[PET-MAD-S 1.6 (machine-learned potential)] cubic Laves phase Ir2Y, Ag_Ir defect, 1 out of 16: substitution energy E_sub = 1.2 eV